Computed values

Formula; Space group; Case; Method; Remark; Result
dissociation of adsorbed HCOOH into adsorbed HCOO and H on F-precovered Ir(211) (12.8 F atoms per nm²); -; 1.09 nm² of surface per periodic cell; optB88-vdW//rev-vdW-DF2; not checked against measurements; Δ_rE for separately adsorbed species 0.81 eV
orthorhombic-phase Hf₀.₅Zr₀.₅O₂ with TiN(111) top and bottom electrodes and 5.6 O atoms added per nm²; -; "added N atom (bonded to 3 Ti at 2.08 to 2.12 Å and 1 Zr at 2.10 Å; 1.3 Å outside the electrode's outer plane that the polarization points away from) at N on O's site (1.3 Å outside the electrode's outer plane that the polarization points away from) in a stack"; r2SCAN ΔSCF; "atoms' shifts narrowly missed their lab check; one small model of the interface; the oxide has a head-to-head domain wall"; "Fermi-level-referenced N 1s binding energy (calibrated with one measured line) 396.68 eV; N 1s XPS chemical shift from the mean line of the electrode interior in the defect-free stack -0.30 eV"
baddeleyite-type HfO₂; -; strontium at the hafnium position next to carbon at the oxygen position, charge -1, spin 1/2, on the O site with 3 Hf at a mean 2.08 Å, about C1 symmetry, nucleus: O with 3 Hf at 2.04 to 2.15 Å, 2.71 Å from the atom with the most spin; DD-PBE0 on HSE06 geometries; -; "¹⁷O A_iso -10.2 MHz; ¹⁷O dipolar hyperfine coupling T (A∥ = a_iso + 2T) -4.37 MHz; net spin within the atom's Voronoi cell 0.034 electrons"
ferroelectric LiTaO₃; -; gadolinium at the tantalum position, chemical potentials referenced to the elemental phases; rev-vdW-DF2 with HSE06 band edges; "the guest's 4f shell is frozen; not checked against measurements"; "defect formation enthalpy with the Fermi energy at midgap 2.05 eV; q minimizing the formation energy E_f(q) at E_F = E_g/2 above the VBM -2 e"
Ta₃N₅; Cmcm, #63; selenium at the nitrogen position, 8f site, 3-fold Ta coordination, ⟨d⟩ = 2.01 Å; HSE06 + a hydrogenic model with r2SCAN's band mass; this method missed its lab check; "ε(+1/0) − E_v 2.27 eV; E_c − ε(+1/0) 0.00 eV"
Ge; -; cadmium at a substitutional site, at the measured lattice, charge -1, spin 1/2, about Cs symmetry, nucleus: Ge with 3 Ge at 2.41 to 2.45 Å and 1 Cd at 2.52 Å, 4.12 Å from the atom with the most spin, mean of 2 alike; HSE06; "probably depends on the cell's size; sensitive to the k-mesh; the isotropic part lacks core polarization"; "principal HFCC A(⁷³Ge), smallest in magnitude -3.06 MHz; ⁷³Ge A-tensor principal component (second largest in magnitude) -3.38 MHz; ⁷³Ge A-tensor eigenvalue of largest magnitude -10.5 MHz"
decomposition of adsorbed Rh(CH₂CHCH₂)(CO)₂ to adsorbed Rh(CH₂CHCH₂)(CO) and CO over the rhodium (211) surface with 7.5 preadsorbed CO per square nanometer; -; 1.07 nm² of surface per periodic cell; rev-vdW-DF2; this method missed its lab check on clean surfaces' barriers; apparent activation energy relative to the gas-phase reactant -2.18 eV
gaseous SnCl3(NCO); -; name: trichloro(isocyanato)tin; binary-encounter-Bethe (BEB) theory on G0W0 levels//ωB97X-D3(BJ); not checked against measurements; electron kinetic energy at the ionisation cross-section peak (E_peak) 74 eV
MgZn₇Se₈; F4̄3m, #216; iron at the zinc position, site 24g of an ordered alloy, 4 Se neighbours, ⟨d⟩ = 2.46 Å; r2SCAN; -; "unpaired-spin count for q = +1 5; unpaired-spin count for q = 0 4; Fe local moment for q = +1 (PAW sphere) 3.73 Bohr magnetons; Fe local moment for q = 0 (PAW sphere) 3.45 Bohr magnetons"
reaction SiH3CH3* → CH3* + SiH3* on Ru/Si-terminated CsCl-type RuSi(110) precovered with 2.1 tmm per nm²; -; 0.97 nm² cell, tmm: trimethylenemethane; r2SCAN+rVV10//rev-vdW-DF2; "the same calculation in rev-vdW-DF2 missed its lab check on clean surfaces' barriers; it may split as it lands; the surface itself rearranges"; intrinsic activation energy of the surface step, from the adsorbed reactant 2.17 eV
alpha-Al2O3; R-3c; Si on Al's site next to Y on Al's site, charge -1, atom: Y with 6 O at 2.15 to 2.22 Å and 1 Si at 2.61 Å, part of the defect; r2SCAN; -; ground-state Bader charge of Y 2.06 e
α-cristobalite SiO2(101) with 4.9 single silanols per nm²; -; band of the O-H stretch of weakly hydrogen-bonded OH bonded to Si (one mode per cell) at the reacting site before the step O-MoCl4* + H2S → O-MoCl3(SH)* + HCl (earlier: MoCl5 binds at O-H and loses Cl as HCl), 1.6 nm² cell; r2SCAN+rVV10; -; "d_avg of the bonds involved in the stretching mode 0.969 Å; longitudinal Cartesian force constant between the bonded atoms 47.0 eV/Å²; H···O hydrogen bond distance 2.28 Å"